Simulation summary

Li₂BaSrH₆ in P4/mmm, #123 by HSE06@PBE => calculated E_gap 3.0 eV
Ga₃NPAs in Cm, #8, (001) in-plane biaxial strain of +2% by LAK => calculated E_gap 0.5 eV
PdSeS in Pca2₁, #29, +1.6% (001) biaxial strain, out-of-plane dimension fixed by HSEsol => calculated E_gap 0.5 eV [experiment: unstrained PdSeS (PdS2 type): band gap = 0.65 eV]
Zr2SSe3, sheet, on the lattice of Sn2SSe3 by HSE06 hybrid DFT => calculated E_gap 1.3 eV
Sr₂BiTaO₆ in Pmm2, #25, under an applied pressure of 4 GPa by vdW-DF2 => calculated E_gap 1.7 eV
CuFeC₂O₆ in R-3, #148, (0001) in-plane biaxial strain of -0.75% by DFT (PBE) (remark: doubtful: the gap is so narrow that the bands may be crossed or inverted) => calculated E_gap 0.0 eV
KI in Fm-3m, at 8 GPa by GW (G0W0@PBE) => calculated E_gap 6.2 eV [experiment: KI (Fm-3m) at ambient pressure: band gap = 6.34 eV]
Ge₃Hf₃N₈ in P-6, #174 by HSE06@PBE => calculated E_gap 2.9 eV
PtAgCu₂ in R-3m, #166 by r2SCAN meta-GGA => calculated E_gap 0.0 eV
MgZnSe₂ in P4/mmm, #123, shear strain of +4.5% between the [110] and [001] directions by DFT (PBEsol) => calculated E_gap 0.0 eV
ScAlN₂ in P4/mmm, #123, (110) in-plane biaxial strain of -1% by DFT (PBEsol) => calculated E_gap 0.6 eV
WMo₃Se₈ in P-6m2, #187 by rev-vdW-DF2 => calculated E_gap 0.8 eV